First-principles data

r2SCAN+rVV10 gives Ag2 Cl8 Rb1 Ta1 in P-1 a formation energy per atom of -1.40 eV per atom.